Computed values

formula & system & theory & remark & result \\
\hline
clean W(100) surface & one impact of a neutral 25 eV He atom, incident along the normal, on a line that passes 1.16 Å from W at the top and 1.63 Å from W at the top, slab at 0 K, depths below the host's highest atom, negative above it & r2SCAN molecular dynamics & one trajectory, not a mean & ΔE_pot at 12.8 fs 10.45 eV; ΔE_pot at 15.3 fs 11.12 eV; ΔE_pot at 36 fs 22.20 eV; ΔE_pot at 60.4 fs 11.51 eV; ΔE_pot at 124.9 fs 14.49 eV; ΔE_pot at 247.8 fs 15.28 eV \\
Si(100)-(2×1), with one Cl on each dimer atom & one impact of a neutral 25 eV Ne atom, incident along the normal, on a line that passes 1.91 Å from Si 1.2 Å below the top and 0.14 Å from Si 2.5 Å below the top, slab at 0 K, depths below the host's highest atom, negative above it & r2SCAN molecular dynamics & one trajectory, not a mean & ΔE_pot at 26.2 fs 1.50 eV; ΔE_pot at 30.7 fs 5.40 eV; ΔE_pot at 37.3 fs 16.19 eV; ΔE_pot at 61.6 fs 8.04 eV; ΔE_pot at 120.2 fs 18.45 eV; ΔE_pot at 225.2 fs 14.39 eV \\
hydroxylated monoclinic HfO2(001), with 7.6 bridging OH per nm², then modified (OH replaced by F: 5.7 per nm²) & recoil ejection of Hf from the surface, kick along the outward normal to the Hf atom, which has 4 Hf-O and 2 Hf-F bonds to the surface and lies 1.16 Å below the highest atom, 1.06 nm² cell at 0 K, one trajectory after a recoil of 21.52 eV & r2SCAN molecular dynamics & may be off, as the trajectory didn't conserve energy well & ΔE_pot at 110.8 fs 12.41 eV; ΔE_pot at 136.04 fs 11.99 eV; ΔE_pot at 166 fs 12.45 eV; ΔE_pot at 191.5 fs 12.62 eV; ΔE_pot at 221.5 fs 13.79 eV; ΔE_pot at 253 fs 14.15 eV \\